DFT results

1. orthorhombic YF3 in Pnma, Sn on Y's site: r2SCAN with HSE06 band edges (remark: the carriers may be the host's own; a charge may not be stable; the host's gap may be too narrow; this method missed its lab check) (-/2-) CTL above the VBM 9.25 eV, (-/2-) CTL below the CBM 1.00 eV, (2-/3-) CTL above the VBM 9.53 eV, (2-/3-) CTL below the CBM 0.72 eV
2. diamond cubic elemental silicon in Fd-3m, iridium interstitial (Ir_i), charge -1, atom: Si with 4 Si at 2.30 to 2.45 Å and 1 Ir at 2.37 Å, 2.4 Å from the defect: PBEsol ΔSCF on r2SCAN geometries (remark: such values missed their lab check; one k-point can split like atoms by about 0.3 eV; the frozen core may make Si's shifts 10 to 20% too large) binding-energy shift of the Si 2p photoemission peak from its position in the defect-free material -0.42 eV
3. amorphous phase of As2Se3, reaction As-Se + H2O → As-OH + H-Se of one molecule with one As-Se bond, saddle-point geometry for one typical bond, originally r(As–Se) = 2.43 Å, θ(As–Se–As) = 98°, CN(attacked As) = 3 Se, CN(leaving Se) = 2 As: r2SCAN+rVV10 (remark: a learned potential made the glass) imag. freq. (rest of host fixed) 612 cm^-1, distance between the attacked As and the leaving Se 4.14 angstrom, distance between the attacked As and the O of the molecule 1.92 angstrom, O–H distance (O from the molecule, H the transferred atom) 1.25 angstrom, distance between the leaving-group selenium and the transferring hydrogen 1.69 angstrom
4. hydroxylated monoclinic ZrO2(-111) with 4.5 bridging OH nm⁻², reaction EtOH → OEt* + H* (by O-H scission; EtOH = ethanol), in-plane cell area 1.33 nm²: r2SCAN+rVV10 (remark: not checked against measurements) ΔE, separated reactants → adsorbed products -1.00 eV
5. cubic iridium in Fm-3m, carbon interstitial (C_i), p(CH4) = p(H2) = 1 bar, assuming no compound formation: PBEsol on rescaled r2SCAN geometries (remark: the same calculation in r2SCAN missed its lab check on heats of solution) log10 of the equilibrium concentration of dissolved C in atoms per host atom at 100 °C -44.0, log10 of the equilibrium concentration of dissolved C in atoms per host atom at 400 °C -22.1, log10 of the equilibrium concentration of dissolved C in atoms per host atom at 800 °C -11.7
6. amorphous oxide of In and Ga in the atomic ratio 2:1, O atom (of a hydroxyl; neighbours In at 2.17 Å (which has 6 O), In at 2.19 Å (6 O), In at 2.24 Å (6 O); H at 1.013 Å; 1.01 Å from the defect) at interstitial H (charge +1; as a hydroxyl; nearest metals In at 2.4 Å, In at 2.6 Å, In at 2.7 Å, In at 2.7 Å and Ga at 2.9 Å): HSE06 ΔSCF on r2SCAN geometries (remark: a learned potential made the glass; without the cell's charged background, about 0.2 eV higher per unit of positive charge) O 1s core-level shift (CLS) from the mean O binding energy in the pristine film 1.32 eV
7. OH on an outer site of N in free-standing monolayer MoSi2N4: HSE06 hybrid DFT (remark: such values missed their lab check) (+/0) CTL above the VBM -0.02 eV, (+/0) CTL below the CBM 2.31 eV, ε(+1/0) vs. vacuum -5.82 eV
8. neutral P atom interacting with a neutral Mo atom in vacuum, putative electronic ground state: scalar-relativistic r2SCAN energy of the next electron configuration found above the lowest at 0.2 Å separation 0.26 eV, energy of the next electron configuration found above the lowest at 0.25 Å separation 0.44 eV, energy of the next electron configuration found above the lowest at 0.3 Å separation 0.52 eV, energy of the next electron configuration found above the lowest at 0.35 Å separation 0.49 eV, energy of the next electron configuration found above the lowest at 0.4 Å separation 0.81 eV, energy of the next electron configuration found above the lowest at 0.6 Å separation 0.67 eV
9. orthorhombic Sr2Rh5B4 in Fmmm, structure optimized with r2SCAN, axes chosen so that c > b > a: LAK + Boltzmann transport with a constant relaxation time (remark: the same calculation in r2SCAN missed its lab check on Hall coefficients for a constant mean free path) low-field ordinary Hall constant at 295 K for a field applied along the a direction (positive if hole-like) 3.48 ×10⁻¹⁰ m³/C, 295 K ordinary Hall coeff. (low field, B along b, − for electrons, + for holes) 7.02 ×10⁻¹⁰ m³/C, ordinary Hall coefficient R0 in the low-field limit (T = 295 K, H ∥ c, negative for electrons) 7.39 ×10⁻¹⁰ m³/C, orientationally averaged weak-field ordinary Hall coefficient at 295 K 5.97 ×10⁻¹⁰ m³/C
10. gas-phase dissociation Te(NMe2)2 → Te(NMe2) + NMe2: B2GP-PLYP-D3(BJ)//ωB97X-D3(BJ) (remark: not checked against measurements) bond cleavage energy at 0 K 1.74 eV
11. unsupported 6-cation-layer Hf0.5Zr0.5O2 (010) slab cleaved from the monoclinic P21/c phase, alternate-plane Hf/Zr ordering, N-for-O substitution at 1 × (2 for 3) per 27 Å² of each face: one-shot HSE06 on r2SCAN+rVV10 orbitals and geometries (remark: this method missed its lab check; the k-mesh can miss a band edge) bulk-referenced IP of the surface with the higher vacuum energy 8.92 eV, depth of the bulk valence band maximum below the lower of the two surface vacuum levels 6.85 eV
12. bond-breaking step that turns adsorbed SiHF2 into adsorbed SiHF plus fluorine adatom on Ni/Si-terminated NiSi(111): rev-vdW-DF2 (remark: this method missed its lab check; the saddle has no imaginary mode on a rigid slab) barrier height from the adsorbed reactant to the transition state 0.54 eV
13. SiClF3* → SiF3* + Cl* on the Si-terminated CoSi2(111) surface: r2SCAN+rVV10//rev-vdW-DF2 (remark: the same calculation in rev-vdW-DF2 missed its lab check) barrier height from the adsorbed reactant to the transition state 0.90 eV, ETS − E(gas-phase reactant) 0.60 eV
14. AlH3(NMe3) adsorbed on bare Mo(110), coverage 0.89 per nm², reacted: split into AlC3H11N (on Mo) and H (on Mo), 1 Al-H bond opened: vdW-DF2 (remark: the same calculation in r2SCAN+rVV10 missed its lab check; other products may be lower) reactive chemisorption energy, gas-phase reference (negative = exothermic) -2.43 eV
15. gas-phase reaction GaMe(NMe2)2 → GaMe(NMe2) + NMe2: PBE0-D3(BJ) interatomic distance from gallium to the nitrogen atom of the leaving ligand in the reactant 1.822 angstrom, total Wiberg-Mayer bond order to the leaving ligand 0.95, relaxed force constant of the bond that breaks 351 N/m, atoms-in-molecules (AIM) charge on the leaving ligand in the reactant -0.56 e, unrelaxed electronic dissociation energy 315 kJ mol⁻¹
16. reaction of [Pd(H2O)4]²⁺ with SO4²⁻ in water to give [Pd(SO4)(H2O)3] and H2O, ligand, in any protonation state: sulfate: r2SCAN-D4/SMD//B3LYP-D4 with no outer waters (remark: the same calculation in ωB97M-V/SMD missed its lab check; the method's mean absolute error on like measurements is 8.8 log units) log10 of the stability constant at 25 °C 18.6